Computed values

Formula; System; Functional; Remark; Result
As2Se3 (amorphous); reaction As-Se + HCl → As-Cl + H-Se of one molecule with one As-Se bond, avg. over 3 typical bond sites; rev-vdW-DF2 on r²SCAN+rVV10 geometries; "barely checked against measurements; a learned potential made the glass; probably about 0.2 eV too low, to judge by coupled cluster on molecules; many such bonds gave no path; at some sites a higher saddle may lie on the way"; Ea (from the molecule's lowest state next to the bond) 0.43 eV
CaMgSi2O6 (amorphous); reaction Mg-O + NH3 → Mg-NH2 + H-O of one molecule with one Mg-O bond, typical Mg–O bond of 1.96 Å, with 4 O around the attacked Mg and 1 Si, 1 Mg and 1 Ca on the leaving O, at angles of 104° and 127° to the bond; r²SCAN+rVV10; "barely checked against measurements; a learned potential made the glass; other bonds change too; probably about 0.2 eV too low, to judge by coupled cluster on molecules; the search is unsure in glasses with a metal; includes the molecule's move from another atom, where it may react more easily; the attacked bond doesn't fully break"; Ea (from the molecule's lowest state next to the bond) 1.68 eV
otherwise clean Si(001)-2×1 with rebonded SB steps; "reaction SiCl3* → SiCl2* + Cl* (decomposition of an adsorbed fragment; the group's Cl moves to a surface Si atom that is two bonds from its site, and its Si atom bonds to a surface Si atom that is bonded to its site) at two neighbouring rebonded atoms at a step's foot (Si-SiCl3 and Si-Cl), 4.73 nm² cell"; rev-vdW-DF2//r²SCAN+rVV10; "r2SCAN+rVV10 missed its lab check on barriers; a bare dimer is flat rather than buckled in some state; its electronic state is in doubt; the steps were kept buckled, though a level form with spins is lower in some methods"; "forward reaction barrier, Ea,fwd 0.58 eV; Ea,rev 1.14 eV"
α-cristobalite SiO2(101) slab with 4.9 single Si–OH groups per square nanometer of surface; reaction O-H* + Al(iBu)3 → O-Al(iBu)2* + isobutane (first ligand exchange), computational cell spanning 1.63 nm^2; r²SCAN+rVV10; this method missed its lab check on barriers; "reaction barrier with respect to the adsorbed initial state 0.51 eV; transition-state energy relative to the separated reactants -0.96 eV; reverse activation energy relative to the adsorbed products 2.02 eV; overall barrier Eb (biggest climb from any state to a downstream state, up to and including desorption) 0.51 eV"
Si0.5Ge0.5(100)-2×1 with one F saturating the dangling bond of each dimer atom; etch step F2(g) → F (on a further Ge and a further Si) + F (on the site's neighbour Si), with the surface's Ge-Si parted (the first reaction of F2 near the Ge-Si back bond of (*Ge)(*Si)(*SiF)GeF), at a site with one Ge that starts bonded to F at 1.75, Si at 2.40, Si at 2.47 and Ge at 2.44 Å, 1.22 nm² cell; HSE06-D3(BJ)//r²SCAN+rVV10; "r2SCAN+rVV10 missed its lab check on barriers; another bond may react more easily; one random arrangement of the alloy; the saddle may be that of another motion"; "activation energy Ea with respect to the adsorbed reactant state -0.03 eV; transition-state energy relative to the separated reactants -0.03 eV; Ea,rev 6.34 eV; effective barrier (largest energy rise from an earlier to a later state along the pathway) 0.00 eV"
unpassivated Al(111) surface; reaction SiCl4 → SiCl3* + Cl* (dissociative adsorption), 1.10 nm² simulation cell; rev-vdW-DF2//r²SCAN+rVV10; r2SCAN+rVV10 missed its lab check on barriers; "energy barrier measured from the adsorbed state 0.69 eV; transition-state energy relative to the separated reactants 0.32 eV; Ea,rev 1.52 eV; overall reaction barrier, maximum energy rise from any state to a subsequent state 0.69 eV"
SnF4(001); "ligand transfer F* + BCl3 → Cl* + BFCl2, which hands Cl to a top Sn atom (originally bonded to 6 F; already with 2 Cl in place of as many F), 1.65 nm² cell"; HSE06-D3(BJ)//r²SCAN+rVV10; r2SCAN+rVV10 missed its lab check on barriers; "energy barrier from the adsorbed state 0.72 eV; transition-state energy relative to the separated reactants 0.40 eV; reverse activation energy from the adsorbed products 0.02 eV"
bare GaP(110); "etch step (*Br)2(*PH)GaBr → the surface without it + GaBr3(g) (GaBr3 leaving; once the site has reacted with 3 HBr), 1.25 nm² cell"; rev-vdW-DF2//r²SCAN+rVV10; "not checked against measurements; no saddle was found"; ΔE‡ 1.37 eV
a-Si3N4 (NH2 areal density = 4.3 nm⁻², NH areal density = 4.3 nm⁻²); "etch step (*N)2SiF2 + HF(g) + H2O(g) → (*N)SiF3 + *NH + H2O(g) (HF breaking the Si-N back bond, with H2O as the proton's relay; once the site has reacted with 1 HF), 1.16 nm² slab cell, reaction at the Si with starting bonds of 1.59 and 1.61 Å to F and 1.73 and 1.75 Å to N, of which the 1.73 Å one is cleaved"; RPBE//r²SCAN+rVV10; "r2SCAN+rVV10 missed its lab check on barriers; a proton is already shared or passed in the adsorbed state; its edge-sharing tetrahedra may be unusually reactive; one patch of a glass that a learned potential made; one site of one small amorphous model; the surface is metastable, as it has a lower form"; activation energy Ea with respect to the adsorbed reactant state 1.58 eV
uncovered monoclinic WO3 (001); ligand transfer O* + CCl4 → O-CCl3* + Cl*, which hands Cl to a top W atom (originally bonded to 5 O), in-plane supercell area: 1.08 nm2; RPBE//r²SCAN+rVV10; "not checked against measurements; the saddle may be that of another motion"; "energy barrier from the adsorbed state 1.29 eV; transition-state energy relative to the separated reactants 1.82 eV; reverse reaction barrier 0.93 eV; overall activation energy, taken as the largest climb from any state to a later one 1.82 eV"
bare (10-10) face of hexagonal wurtzite ZnO; ligand transfer O* + GeF4 → O-GeF3* + F*, which hands F to a top Zn atom (originally bonded to 3 O), in-plane supercell area: 1.34 nm2; r²SCAN+rVV10; "not checked against measurements; a higher saddle may lie on the way; the saddle covers only a later part of the step"; "energy barrier from the adsorbed state 0.75 eV; transition-state energy relative to the separated reactants -1.83 eV"
LaF3(0001) surface; "ligand transfer F* + AlCl(CH3)2 → Cl* + AlF(CH3)2, which hands Cl to a top La atom (originally bonded to 9 F; already with 1 Cl in place of as many F), in-plane supercell area: 1.33 nm2"; RPBE//r²SCAN+rVV10; "r2SCAN+rVV10 missed its lab check on barriers; a higher saddle may lie on the way; a lower path may exist; other bonds change too; the products lie above the transition state; the saddle covers only part of the step; the saddle may be that of another motion"; "energy barrier from the adsorbed state 0.19 eV; transition-state energy relative to the separated reactants -0.43 eV"